compound; symmetry; case; theory; remark; result
Pt2Pd4B; Fddd; neutral Pd vacancy, 28-atom cell; r2SCAN+SOC; -; density of states within about 0.4 eV of the Fermi level 0.853 states/eV per atom
NbMoSe4; -; nanosheet; r2SCAN; -; "lattice constant a 3.413 Å; lattice constant b 5.910 Å; height between the outermost atoms 3.341 Å"
InSb; -; cobalt incorporated on the indium sublattice, 1 out of 16; MACE-MPA-0 (machine-learned potential); -; substitution energy 1.37 eV
monoclinic Ta6Nb5; C2/m, #12; (0 0 1) face, 6.2 Å slab; HSE06; -; calculated band gap 0.00 eV
cubic V4AlSe8; F-43m, #216; -; r2SCAN; -; calculated band gap 0.00 eV
cubic Cs3SO4F; P-43m, #215; neutral oxygen vacancy, 36-atom host supercell, chemical potentials taken from the elemental phases; r2SCAN; -; formation energy 3.28 eV
monoclinic MgBeHg4S6; Cm, #8; -; revPBE0; doubtful: it includes the strain energy of another functional's geometry; energy of mixing from MgHg2S3 and BeHg2S3 in the Cmc21 structure 8.517 meV/atom
hexagonal Ta2RuN3; P-62m, #189; -; mBEEF; -; calculated band gap 0.00 eV
CoMoP2; P63/mmc; (11-20) surface, 8.2 Å film; N12; -; calculated band gap 0.00 eV
hexagonal Nb2Fe3Al; P63/mmc, #194; -; rev-vdW-DF2; -; "density of states within about 0.4 eV of the Fermi level 1.026 states/eV per atom; spin polarisation near the Fermi level 14.05 %; largest spin moment on one atom 1.588 μB"
trigonal Hf2SnS5Te; P3m1, #156; neutral sulfur vacancy (site 3 of 5), simulation box of 36 atoms; r2SCAN+D3(BJ); -; "mean outward shift of the defect site's first shell of neighbours 0.024 Å; largest shift of a host atom 0.043 Å"
rhombohedral SrPtAuIn; R3m, #160; neutral platinum antisite on the indium site, 32-atom host supercell, chemical potentials taken from the elemental phases; PBEsol; -; formation energy 0.38 eV
triclinic MgCd2Hg4Te7; P1, #1; aluminum incorporated on the cadmium sublattice (site 2 of 2), 1 out of 4; r2SCAN; doubtful; substitution energy 0.61 eV
Ca2PtO4; Pbam; -; SCAN+rVV10; -; mean electron effective mass 0.92 m_e
orthorhombic Cr2CuN; Pmmn, #59; -; r2SCAN-L; -; calculated band gap 0.00 eV
KLi2F3; I4/mmm; (100) surface, 7.5 Å film; r2SCAN+D3(BJ); -; calculated smallest direct gap 7.099 eV
rhombohedral BaSrSeTe; R3m, #160; (11-20) face, 11.6 Å slab; PET-OMAD-S (machine-learned potential); -; surface energy 0.60 J/m2
monoclinic MgCd3ZnTe5; Cm, #8; neutral zinc antisite on the tellurium site (next to 3 Cd and 1 Zn), 30-atom host supercell, chemical potentials taken from the elemental phases; r2SCAN; doubtful; formation energy 3.60 eV
tetragonal MgSc3Ru2; P4/mmm, #123; (1 1 0) face, 4.5 Å slab; LDA; -; work function 4.00 eV
rhombohedral LiAgPbMnCl6; R3, #146; -; HISS; -; "Poisson's ratio (Hill average) 0.342; longitudinal speed of sound in a polycrystal 3.379 km/s; transverse speed of sound in a polycrystal 1.654 km/s; elastic Debye temperature 188.2 K"
tetragonal BeZn4S5; I-4m2, #119; -; PBEsol; -; lowest optical phonon at the zone centre (negative if imaginary) 71.18 cm⁻¹
orthorhombic LaInOSe2; Aem2, #39; neutral lanthanum vacancy, 30-atom host supercell, chemical potentials taken from the elemental phases; HSE06; doubtful: it includes the strain energy of another functional's geometry; formation energy 12.15 eV
hexagonal IrRh3Cu3; P63/m, #176; (0001) face, 8.6 Å slab; HSE06; -; work function 4.95 eV
Cd3SSeTe; P63mc; (10-10) surface, 11.3 Å film; r2SCAN; -; calculated smallest direct gap 1.220 eV
orthorhombic AgIn2SbTe2; Cmc21, #36; (0 1 0) face, 11.8 Å slab; HSE06; -; "mean distance to the nearest neighbour 2.767 Å; distance between the film's outermost nuclei 10.06 Å; shortest distance between two atoms 2.706 Å"
La3Ag2Zn; -; (110) surface slab, slab thickness ca. 11 Å, Miller indices {110} referred to the underlying cubic lattice; HSE06; -; density of states within about 0.2 eV of the Fermi level 0.816 states/eV per atom
monoclinic Gd2Ge2O7; C2/m, #12; fluorine incorporated on the oxygen sublattice (site 3 of 3), 1 out of 21; PBEsol; -; "calculated widest gap near the Fermi level 3.249 eV; calculated gap between filled and empty levels 0.000 eV"
monoclinic AuAg6In2; C2/m, #12; -; HSE06; -; formation energy -0.10 eV/atom
SrFeO6I; P312; -; PET-OMat-S (machine-learned potential); not the ground state; lowest optical phonon at the zone centre (negative if imaginary) 114.2 cm⁻¹
orthorhombic TiNbW2Al12; Pmmm, #47; neutral titanium antisite on the aluminum site (site 4 of 6), 32-atom host supercell, chemical potentials taken from the elemental phases; PBEsol; -; formation energy 0.48 eV
orthorhombic ZrNb2C2; Immm, #71; (1 0 0) face, 8.1 Å slab; PET-OMAD-S (machine-learned potential); -; surface energy 3.24 J/m2
Rb2MnCu2Te4; -; (110) surface slab, thickness t ≈ 8 Å (ordered-cell indices), Se substitution at the outermost Te sites; r2SCAN; -; work function 4.25 eV